Computed values

When BaAl2Ti2O8 (space group P-3) is calculated with HSEsol+SOC, the calculated band gap E_g is 6.5 eV.
When Al3BN2P2 (space group P3m1) is calculated with rev-vdW-DF2, the calculated band gap E_g is 0.0 eV.